Calculated properties

Bi₂S₂Se [Pnma]
functional: rev-vdW-DF2
volumetric mass density: 7.02 g/cc
E_compound − E_competing phases: 18 meV/atom

Ca₃O₈V₂ [C2/m]
functional: r2SCAN
volumetric mass density: 3.46 g/cc
E_compound − E_competing phases: 0 meV/atom
cohesive energy Ec: 6.02 eV per atom
expt.: Ca3O8V2 (II, trigonal, R3c): density 3.172 g/cm³